Task: estimate the r2SCAN+rVV10//rev-vdW-DF2 result for the surface reaction COH_ads → CO_ads + H_ads on Ti5Si3(0001), Si/Ti termination (remark: not checked against measurements; run without spin, with rev-vdW-DF2's change with spin added; the program warned about an electronic state).
Answer: reaction energy for separately adsorbed reactants and products -2.13 eV

Q: What does PBEsol on r2SCAN+rVV10 geometries give for a ferroelectric Pca2_1 ZrO2(001) film sandwiched between Mo(110) electrodes under short-circuit conditions (8 cation planes thick, bcc Mo strained to fit the film, abrupt single-domain model, polarization counted from cubic fluorite, with 1/2 H added for each outermost cation at its top interface) (remark: not checked against measurements; such voltages were far off in lab checks, mostly with the wrong sign)?
A: The built-in bias from the top-minus-bottom electron barrier difference at zero electric displacement is 0.03 V.

Task: estimate the HSE06-D3(BJ)//r2SCAN+rVV10 result for the reaction Al(OH)* + 2 F* → Al vacancy + AlF2(OH)(g) at a top Al atom (originally bonded to 6 F) on (01-12) surface of α-AlF3 at its hexacoordinate site (in-plane supercell area: 1.92 nm2) (remark: not checked against measurements).
Answer: etch product desorption energy 5.67 eV

Q: What does harmonic transition-state theory on r2SCAN+rVV10//rev-vdW-DF2 give for the reaction Ir(EtCp)(cod)* + O* → Ir(cyclo[CCH2CH2CHCHCH2CH2CH])(EtCp)* + OH* on Ir(100) (cod: 1,5-cyclooctadiene) (remark: the same calculation in rev-vdW-DF2 missed its lab check on barriers; an adsorbate's ring lies on the surface, and has nearly left its metal)?
A: The lg(k_rev/s⁻¹) at 300 °C, site-normalised, unit coverages is -36.5.

Q: What does LAK on r2SCAN geometries give for an O atom (bonded to 1 Ga and 3 Zn; 3.86 Å from the defect) at an O vacancy holding one H (charge +1; as H on metal; the missing O was bonded to 1 Ga and 2 Zn; nearest metals Zn at 1.7 Å, Zn at 1.9 Å, Ga at 2.4 Å, Zn at 2.8 Å and Zn at 2.8 Å) in a-GaZnO (Ga:Zn = 1:5) (remark: such values missed their lab check; a learned potential made the glass)?
A: The NQCC C_Q for ¹⁷O is -3.68 MHz.

Task: estimate the r2SCAN result for Y–Ge co-doped polar o-phase HfO2 (Pca2_1) with Y on 12.5% and Ge on 6.25% of cation sites, compensated by vacancies on 3.12% of O sites (zero stress, one Hf26Y4Ge2O62 special quasirandom structure (SQS)) (remark: not checked against measurements).
Answer: mean optical dielectric constant 4.52

Task: estimate the r2SCAN+rVV10 result for initially unpassivated InP(110) with iodine adsorbed to an areal density of 8.2 atoms/nm² (in-plane supercell area: 1.47 nm2) (remark: a rebuilt layer, which a real surface needn't reach).
Answer: ⟨q_Bader⟩, added I, CN_In = 1 -0.40 e and ⟨d(I–In)⟩ for added I bonded to 1 In 2.700 Å

Q: What does PBE0-D3(BJ) on r2SCAN+rVV10 geometries give for one Kr atom in LaAlO3 in the amorphous state (min.-energy site, 1 cell, d(center–nearest atom) = 2.52 Å in pristine glass, min. contact d(Kr···O) = 2.76 Å) (remark: not checked against measurements; a learned potential made the glass)?
A: The insertion energy (from the gas phase, negative when bound) is 1.17 eV.

Q: What does DD-PBE0 on HSE06 geometries give for substitutional Ni on the Ti site (Ni_Ti) in anatase (titania) (charge +1, spin 1/2, about Cs symmetry, nucleus: O with 3 Ti at 1.92 to 2.00 Å, 2.74 Å from the atom with the most spin, mean of 2 alike) (remark: a lower, rearranged state exists)?
A: The isotropic hyperfine parameter a for ¹⁷O is -6.88 MHz, the ¹⁷O anisotropic hfi parameter (A∥ − a)/2 is -6.17 MHz, the ¹⁷O quadrupolar coupling constant C_Q is -1.13 MHz and the ∫(ρ↑ − ρ↓) dV over the atom's Voronoi cell is 0.035 electrons.

Task: estimate the rev-vdW-DF2 result for the surface reaction HF(a) → F(a) + H(a) over Al-terminated RuAl(100) precovered by F at 14.9 per nm² (periodic surface cell of 1.07 square nanometres) (remark: this method missed its lab check on clean surfaces' barriers; the surface itself rearranges; the layer rearranges into a higher form than its reference, and a lower one may exist).
Answer: barrier height from the adsorbed reactant to the transition state 0.71 eV, transition-state energy relative to the separately adsorbed products 1.70 eV and energy of the activated complex relative to the reactant in the gas phase 0.39 eV

Q: What does LAK on r2SCAN geometries give for an O atom (bonded to 4 In; 2.79 Å from the defect) at an O vacancy holding two H (charge +2; as one H on metal and a hydroxyl; the missing O was bonded to 4 In; nearest metals In at 2.1 Å, In at 2.3 Å, In at 2.3 Å, In at 2.7 Å and Zn at 3.7 Å) in amorphous In-Zn oxide (In:Zn = 2:1) (remark: such values missed their lab check; a learned potential made the glass)?
A: The NQCC C_Q for ¹⁷O is 2.89 MHz.

Q: What does G0W0@ωB97X-D3(BJ)//ωB97X-D3(BJ) give for gaseous WH2F (name: fluorodihydridotungsten) (remark: not checked against measurements)?
A: The binding energy of occupied level 1, counted from the highest, with levels of like energy grouped is 8.6 eV, the binding energy of occupied level 2, counted from the highest, with levels of like energy grouped is 9.1 eV, the binding energy of occupied level 3, counted from the highest, with levels of like energy grouped is 9.3 eV, the binding energy of occupied level 4, counted from the highest, with levels of like energy grouped is 11.5 eV, the binding energy of occupied level 5, counted from the highest, with levels of like energy grouped is 11.9 eV and the binding energy of occupied level 6, counted from the highest, with levels of like energy grouped is 12.3 eV.

Q: What does rev-vdW-DF2 give for adsorbed TiCl4 reacting with adsorbed Al to give adsorbed TiCl3 plus adsorbed AlCl on the Al-terminated (110) surface of Al3Ti precovered with 17.1 Al per nm² (periodic surface cell of 1.4 square nanometres) (remark: this method missed its lab check on clean surfaces' barriers; includes a transfer of charge that depends on the cell, and is probably overstated; the surface itself rearranges; the layer rearranges into a higher form than its reference, and a lower one may exist; the path may rise further; only an estimate, as no saddle converged)?
A: The energy barrier measured from the isolated adsorbed reactants is 0.24 eV.

Task: estimate the LDA result for a bilayer of GaSe-type GaInSe2 (Se-In-Ga-Se from the bottom) on SnSe2 in AbC AccA stacking (stacking written from the bottom layer up, anion sites capitalized, lattice mismatch fully accommodated by strain) (remark: not checked against measurements).
Answer: valence band maximum with respect to the top-surface vacuum level -5.719 eV and E_C − E_vac,top -5.111 eV

Q: What does one-shot HSE06 on r2SCAN+rVV10 orbitals and geometries give for a free-standing (111)-cut slab of CaF₂-type CeO2 (Fm-3m) containing 5 cation planes (3 O per face in a 51 Å² surface unit cell, each replaced with 2 F) (remark: not checked against measurements; the k-mesh can miss a band edge)?
A: The VBM depth below the mean vacuum level of the two faces is 8.26 eV.

Q: What does r2SCAN give for an O atom (bonded to 4 In; 3.51 Å from the defect) at an O vacancy holding two H (charge +2; as one H on metal and a hydroxyl; the missing O was bonded to 3 In; nearest metals In at 2.2 Å, In at 2.3 Å, In at 2.4 Å, In at 3.2 Å and In at 3.2 Å) in amorphous In2O3 (remark: not checked against measurements; a learned potential made the glass; without the cell's charged background, about 0.2 eV higher per unit of positive charge; with the core hole its sign may differ)?
A: The ΔE_B(O 1s, initial state) with respect to the pristine-film O average is 0.31 eV and the defect-induced initial-state shift in the O 1s binding energy of the same atom is 0.18 eV.

Task: estimate the r2SCAN result for interstitial Os diffusion in Ta5N6 (No. 193).
Answer: Bader charge on Os at the saddle point 0.33 e, transition-state osmium magnetic moment 0 μB, saddle-point relaxation volume 17.4 Å³ and closest Os-N contact in the saddle-point configuration 1.93 Å

Q: What does r2SCAN on HSE06 geometries give for substitutional C on the O site adjacent to substitutional La on the Zr site (C_O–La_Zr) in monoclinic zirconium oxide (charge 0, spin 1/2, on the O site with 4 Zr at a mean 2.21 Å, about C1 symmetry, nucleus: Zr with 6 O at 2.03 to 2.22 Å and 1 C at 2.54 Å, 2.54 Å from the atom with the most spin) (remark: the isotropic part is numerically unsure by about 3 MHz; the isotropic part lacks core polarization; in a test radical the isotropic part was over 25% off the all-electron value)?
A: The isotropic hyperfine parameter a for zirconium-91 is -45.9 MHz.

Q: What does r2SCAN give for cleavage through a sheet of Mo on Co sites in the (111) plane of CoSi2 (Fm-3m) (fluorite-type structure, 2.05 Mo per nm² or 1 per 4 primitive cells of the plane, neutral cell, cut between atomic planes 1.53 Å apart, with Si outermost on both sides, with Mo on the relaxed surface after cleaving)?
A: The work function Φ (of the face with Mo) is 4.91 eV.

Task: estimate the LAK on r2SCAN geometries result for an O atom (bonded to 1 Ga and 2 Zn; to 1 Ga and 3 Zn without the defect; 3.24 Å from the defect) at interstitial H (charge -1; as a hydroxyl; nearest metals Ga at 2.5 Å, Zn at 2.6 Å, Zn at 2.7 Å, Zn at 2.8 Å and Ga at 2.8 Å) in a-GaZnO (Ga:Zn = 1:2) (remark: such values missed their lab check; a learned potential made the glass; metals trap two of the electrons, and in HSE06 such forms are almost never as stable as charge +1; the sign means little, as η is near 1).
Answer: NQCC C_Q for ¹⁷O -4.63 MHz

Task: estimate the r2SCAN result for an O atom (bonded to 2 In and 1 Ga; 2.90 Å from the defect) at an O vacancy holding two H (charge +2; as one H on metal and a hydroxyl; the missing O was bonded to 2 In and 2 Zn; nearest metals In at 2.1 Å, In at 2.1 Å, Zn at 2.2 Å, Zn at 2.5 Å and Ga at 3.4 Å) in a-InGaZnO4 obtained at a quenching rate of 3 K ps⁻¹ (remark: not checked against measurements; a learned potential made the glass; without the cell's charged background, about 0.2 eV higher per unit of positive charge; with the core hole its sign may differ).
Answer: ΔE_B(O 1s, initial state) with respect to the pristine-film O average 0.30 eV and defect-induced initial-state shift in the O 1s binding energy of the same atom 0.23 eV

Q: What does rev-vdW-DF2 give for BCl3 on clean Cu(110) (non-dissociative adsorption, θ = 0.93 nm⁻²) (remark: the same calculation in r2SCAN+rVV10 missed its lab check)?
A: The ΔE_ads (negative means binding) is -0.94 eV.

Task: estimate the LC-ωPBE-D3(BJ)/SMD//B3LYP-D4 with no outer waters result for the aqueous conversion of [RuO(SO4)(H2O)4] (octahedral, triplet, ligand bound by 1 sulfuryl O) to [Ru(SO4)(OH)2(H2O)3] (octahedral, singlet, ligand bound by 1 sulfuryl O) (balanced by liquid water; ligand, in any protonation state: sulfate) (remark: not checked against measurements).
Answer: Gibbs energy change under standard-state conditions at 25 °C 33.4 kJ/mol

Task: estimate the HISS + one-dimensional multiphonon theory with HSE06 coupling result for substitutional Ta on the Ga site (Ta_Ga) in ZB gallium(III) arsenide (total magnetic moment 1 μB for q = +1 and 2 μB for q = 0) (remark: other routes probably dominate; such values missed their lab check badly, and real capture can be far faster).
Answer: direct nonradiative multiphonon hole capture cross section at room temperature, initial charge state 0 2.9e-24 cm²

Task: estimate the RPBE + harmonic transition-state theory on rescaled r2SCAN geometries and vibrations result for an extra Cl atom in amorphous Ti35Si22N43 (mean over cells, no tunneling) (remark: not checked against measurements; a site's energy may be too low, if the glass itself settled; a most stable site has a host atom moved to another place, and a lower one may have been missed; mostly host atoms move at a saddle, so the prefactor is poor; the glass itself settled at a site, which makes this unsure; the chain of hops may not join up in DFT; for H in metallic glasses such barriers are mostly above the measured ones; a learned potential made the glass; may be off by several orders of magnitude).
Answer: decimal logarithm of diffusivity D in m²·s⁻¹ at T = 25 °C -68.4, decimal logarithm of diffusivity D in m²·s⁻¹ at T = 100 °C -56.1 and decimal logarithm of diffusivity D in m²·s⁻¹ at T = 400 °C -34.2

Q: What does r2SCAN+rVV10 give for Cr(CO)6 adsorbed at the bare (-111) face of monoclinic HfO2 (non-dissociative adsorption, θ = 0.76 nm⁻²)?
A: The total Bader charge summed over the adsorbate atoms, net of nuclear charge is -0.21 e and the VL shift upon adsorption is 0.42 eV.

Task: estimate the ωB97M-V/SMD//B3LYP-D4 result for the initial transition state for cleaving the Si-Si bond of Si(OH)3-Si(SiH3)3 (cluster model of Si) with aqueous OH⁻ (3 further explicit waters, etchant at 1 mol/L, associative path; at this point: Si-O forms and H transfer).
Answer: Wiberg bond index of the Si–Si bond to the leaving group 0.84, net atomic charge of the silicon centre from intrinsic atomic orbitals 1.56 e, IAO charge on the leaving Si -0.27 e and Wiberg bond index (WBI) for the incipient Si–O bond 0.22

Q: What does LAK on r2SCAN geometries give for an O atom (of a hydroxyl; neighbours Ga at 1.96 Å (which has 4 O), Zn at 2.07 Å (4 O), Ga at 2.09 Å (4 O); H at 0.980 Å; 0.98 Å from the defect) at interstitial H (charge -1; as a hydroxyl; nearest metals Ga at 2.3 Å, Ga at 2.6 Å, Zn at 2.6 Å, Ga at 2.7 Å and In at 2.9 Å) in amorphous oxide with a metal composition of In:Ga:Zn = 3:2:1 (remark: such values missed their lab check; a learned potential made the glass; it may ionize in a larger cell; metals trap two of the electrons, and in HSE06 such forms are almost never as stable as charge +1)?
A: The NQCC C_Q for ¹⁷O is -5.07 MHz and the η (EFG) is 0.23.

Q: What does PBEsol give for the band of the Si-N stretch of NH2 bonded to Si (2 modes per cell) at the reacting site before the step N-H* + SiH3(NiPr2) → N-SiH3* + HNiPr2 on β-Si3N4(0001) with 6.0 NH2 and 6.0 NH per nm² (1.5 nm² cell) (remark: not checked against measurements; rough, from few k-points)?
A: The sum of the two in-plane components of the infrared intensity per cell is 210 km/mol.

Task: estimate the r2SCAN on r2SCAN+rVV10 geometries result for a Hf atom (bonded to 4 Cl, and to O of the surface) of intact adsorbed HfCl4 on bare hexagonal La2O3(0001) (coverage 0.83 per nm²).
Answer: ground-state q_Bader(Hf) 2.39 e

Q: What does HSE06 give for substitutional Se on the O site (Se_O) in α-molybdic oxide (Wyckoff 4c, CN = 1 (Mo), d_avg = 1.67 Å, μ_i = μ_i(elemental phase)) (remark: a lower state may be missing; not checked against measurements)?
A: The defect formation energy at the valence band maximum (q = 0) is 3.53 eV.

Q: What does r2SCAN+rVV10 give for the etch step (*O)3Si(OCH3) + H2O(g) → (*O)3Si(OH) + CH3OH(g) (H2O replacing OCH3) on (101) face of α-cristobalite SiO2 carrying 4.9 OCH3 per nm² (lateral cell size: 1.63 nm²)?
A: The Si-O distance at the transition state (a bond that the reaction forms) is 1.87 Å, the O-H distance at the transition state (a bond that the reaction forms) is 1.10 Å, the scissile O–H bond length in the transition structure is 1.35 Å, the scissile Si–O bond length in the transition structure is 1.81 Å and the lower bound for the imaginary wavenumber at the transition state is 558 1/cm.